Computed values

compound & space group & theory & result \\
\hline
Be$_2$AlSbO$_6$ & C2 & hybrid DFT (HSE06) & calculated least direct gap 5.36 eV \\
Pd3Sb & Pmmn & the RPA on formation and cohesion (on PBEsol's orbitals) & formation energy by the RPA -0.43 eV per atom; cohesive energy by the RPA 3.76 eV per atom \\